DFT (r2SCAN) predicts that rhombohedral K4BeAs2 [R-3m] has a bulk modulus B of 17 GPa.
hybrid DFT (HSE06) predicts that Zn2SiO4-II has a calculated electronic band gap of 4.74 eV. Experiment gives Zn2SiO4 (willemite, R-3) a band gap of 5.4 eV.
r2SCAN+rVV10 gives a (10-14)-oriented surface of rhombohedral NaInS2 [R-3m] an ionization potential of 5.63 eV.
DD-r2SCANH gives orthorhombic CaTi3O7 [Pnma] a calculated electronic band gap of 5.90 eV.
r2SCAN+rVV10 predicts that Mg3Pd4Bi [Im-3m] has a V/N of 16.8 A^3/atom.
r2SCAN+rVV10 predicts that orthorhombic Li2Ga2GeS6 [Fdd2] has a formation energy per atom of -0.94 eV/atom.
r2SCAN+rVV10 predicts that trigonal In4Sb2S9 [P-3c1] has a maximum directional lattice thermal conductivity at 300 K from the Boltzmann transport equation with r2SCAN of 1.61 W/(m·K).
DFT (r2SCAN) gives orthorhombic Ru3IrO8 [Immm] an absorption length at 30.4 nm (TDDFT) of 12.2 nm, an absorption length at 58.4 nm (TDDFT) of 6.4 nm, a TDDFT reflectance at 30.4 nm of 1.85 % and a TDDFT reflectance at 58.4 nm of 12.3 %.
DFT (r2SCAN) predicts that tetragonal Si2BAs [I-42d] has a bulk modulus B of 113 GPa.
Boltzmann equation in r2SCAN+rVV10, with Hg's mass set to 24.3 predicts that MgHgSe2 [I-42d] (temperature: 300, mass of: Hg, mass: 24.3) has a κ_l,avg (300 K, BTE, r2SCAN, mass of one element modified) of 1.75 W/(m·K), a r2SCAN Boltzmann-transport lattice thermal conductivity κ_l along the best-conducting direction at 300 K after mass substitution on one element of 1.78 W/(m·K), a smallest principal component of the lattice thermal conductivity tensor at 300 K from the Boltzmann transport equation with r²SCAN and a modified mass for one element of 1.73 W/(m·K), a lattice thermal conductivity anisotropy κ_max/κ_min at 300 K with one element's mass changed (BTE, r2SCAN) of 1.03, an isotopically pure average lattice thermal conductivity at 300 K (r2SCAN, BTE, one element's mass changed) of 1.76 W/(m·K) and a mean relative phonon linewidth at 300 K (BTE, r2SCAN, one element's mass changed) of 5.03 %.
DFT (r2SCAN) predicts that Ti3W [P21/m] has a net spin moment of 0.00 μB per atom.
PBEsol, with independent particles predicts that La2Cu2Tl [Cmmm] (gap: HSE06, wavelength: 248, period: 100, width: 30, height: 150) has a thin-film refractive index (n) at λ = 248 nm of 1.36 and a film extinction coefficient at 248 nm of 2.19.